At the revTPSS level, Mn3Al4 (space group I4/mmm, #139) shows a calculated energy band gap of 0.0 eV.
According to r2SCAN+rVV10, ordered CaTe0.75Se0.25 (space group P-4m2, #115) has a calculated energy band gap of 2.9 eV.
At the GW (G0W0@r2SCAN) level, MgBe2Se3 (space group Cmc21, #36) (start: r²SCAN) shows a calculated energy band gap of 5.2 eV.
At the HSE06 level, RbNaSnTe5 (space group I4/mcm, #140) shows a calculated energy band gap of 0.9 eV.